Calculated properties

According to r2SCAN, FeV₂Se₄ (C2/m, #12) has an electrons per atom (filled shells, Fe 3d) of 6.3, a band centre from the Fermi level (filled shells, Fe 3d) of -4.22 eV, an electrons per atom (filled shells, V 3d) of 3.8, a band centre from the Fermi level (filled shells, V 3d) of -1.96 eV, an electrons per atom (filled shells, Se 4p) of 4.7 and a band centre from the Fermi level (filled shells, Se 4p) of -3.61 eV.

According to r2SCAN+rVV10, C₁₀H₉N₃O₄ (P-1, #2) has an electrons per atom (filled shells, N 2p) of 2.8 and a band centre from the valence band top (filled shells, N 2p) of -5.80 eV.

According to r2SCAN, La2Nb2N5 (C2/m) has a permittivity at 633 nm (ε1) of 7.9 and a permittivity at 633 nm (ε2) of 3.4.

At the r2SCAN level, Sc₅TiP₆ (C2/m, #12) shows an elastic constant (C44) of 88.3 GPa, an elastic constant (C55) of 87.9 GPa, an elastic constant (C66) of 73.9 GPa, an elastic constant (C15) of -19.9 GPa, an elastic constant (C25) of 20.0 GPa and an elastic constant (C35) of -0.2 GPa.

At the r2SCAN level, CaWB4 (P6/mmm) shows a field gradient Vzz (Ca) of -2.39 ×10²¹ V/m², a field gradient's asymmetry (Ca) of 0.00, a quadrupole coupling size (Ca) of 2.36 MHz, a highest NQR line (Ca) of 0.506 MHz, a field gradient Vzz (W) of -3.89 ×10²¹ V/m² and a field gradient's asymmetry (W) of 0.00.

At the r2SCAN+U+rVV10 level, Rb3AgMn2Br8 (P-3m1) shows an energy of formation of -1.4 eV per atom.

According to r2SCAN, Ca2Ag4InSn3 (P-4m2) has a states at the Fermi level of 0.42 per eV per atom.

At the r2SCAN level, BaMgAu₄In₂ (R-3m, #166) shows a field gradient Vzz (Ba) of -2.39 ×10²¹ V/m², a field gradient's asymmetry (Ba) of 0.00, a quadrupole coupling size (Ba) of 13.6 MHz, a highest NQR line (Ba) of 6.81 MHz, a field gradient Vzz (Mg) of 0.90 ×10²¹ V/m² and a field gradient's asymmetry (Mg) of 0.00.

At the r2SCAN level, Ni8RuSe8 (Fm-3m) shows an elastic constant (C11) of 199 GPa, an elastic constant (C12) of 73.0 GPa and an elastic constant (C44) of 45.0 GPa.

At the r2SCAN+rVV10 level, Ba₅BiAt₅ (C2/m, #12) shows a plasma frequency of 2.43 eV, a rms Fermi velocity of 4.79 ×10⁵ m/s, a resistivity times mean free path of 41.1 ×10⁻¹⁶ Ω m², a lowest plasma frequency of 2.02 eV, a highest plasma frequency of 2.93 eV and a resistivity times mean free path along best axis of 29.8 ×10⁻¹⁶ Ω m².

According to r2SCAN, Ca₂CuNSe (P4/mmm, #123) has a bulk over shear modulus of 1.68, a longitudinal sound speed of 5.81 km/s, a transverse sound speed of 3.34 km/s, a mean sound speed of 3.71 km/s, a Debye temperature of 420 K and a minimum lattice thermal conductivity of 1.0 W/(m K).

At the r2SCAN level, SrIrZnGa (R3m) shows a states at the Fermi level per eV per atom of its element (Sr 4d) of 0.35, a states at the Fermi level per eV per atom of its element (Ir 5d) of 0.40, a states at the Fermi level per eV per atom of its element (Zn 3d) of 0.011, a states at the Fermi level per eV per atom of its element (Ga 4s) of 0.037 and a states at the Fermi level per eV per atom of its element (Ga 4p) of 0.50.

At the r2SCAN+rVV10 level, C5H5AgO4 (C2/c) shows a hole density of states mass of 8.4 m_e, an effective density of valence states at 300 K of 6.1e+20 per cm³ and a distance to the next valence band of 0.00 eV.

According to r2SCAN+rVV10, C₂₁H₁₄N₂OS (P-1, #2) has an energy above hull of 220 meV/atom, a cohesive energy of 5.39 eV/atom and a density of 1.45 g/cm³.

At the r2SCAN level, Cu₃FeS₄ (P-43m, #215) shows a bulk modulus of 44 GPa.

At the r2SCAN level, Zr₂V₃Si (P6₃/mmc, #194) shows a reflectance (450 nm) of 53 %, a reflectance (550 nm) of 53 %, a reflectance (633 nm) of 57 % and a reflectance (650 nm) of 57 %.

According to r2SCAN, PrHf₃F₁₅ (R3m, #160) has an energy of formation of -4.1 eV per atom.

At the r2SCAN level, ScRu₂ (Fd-3m, #227) shows a bulk modulus of 201 GPa.

At the r2SCAN+U level, Fe3TiSb2(PO4)6 (P1) shows a bulk over shear modulus of 2.46, a longitudinal sound speed of 5.12 km/s, a transverse sound speed of 2.63 km/s, a mean sound speed of 2.94 km/s, a Debye temperature of 371 K and a minimum lattice thermal conductivity of 1.0 W/(m K).

At the r2SCAN+U+rVV10 level, Na₃Li₃MnI₈ (R-3m, #166) shows a mean spins with what they induce (Mn) of 5 μB.

According to r2SCAN, HgBeSe₂ (P-4m2, #115) has an energy of formation of -0.5 eV per atom.

At the r2SCAN level, PtCu₂ (C2/m, #12) shows an absorption of a small sphere in water (400 to 700 nm) of 17 μm²/μm³ and an absorption of a small sphere in water (700 to 1350 nm) of 4.8 μm²/μm³.

At the r2SCAN level, Er₂FeSi₂ (C2/m, #12) shows an interband ε2 (3 eV) of 12 and an interband ε2 (5 eV) of 9.5.

At the r2SCAN level, Ag2RuF6 (P4/mnc) shows a Neel temperature of 6.6 K, a mean field temperature of 9.7 K, a Curie Weiss temperature of -18 K, a magnon bandwidth of 3.4 meV, a fastest magnon speed of 2.0 km/s and a slowest magnon speed of 1.1 km/s.